ωB97M-V//ωB97X-D3(BJ) predicts that gaseous RhH (name: rhodium monohydride) has a Rh 5s share of the extra electron's orbital in the relaxed anion of 67 %, a Rh 4d share of the extra electron's orbital in the relaxed anion of 31 % and a root-mean-square radius of the extra electron's orbital in the relaxed anion of 2.2 Å.